Simulation summary

With r2SCAN, of the electrons alone, at long wavelengths, we obtain for Pb(HCO2)(OH) (#2) a refraction index of 1.794 and an optical birefringence of 0.142.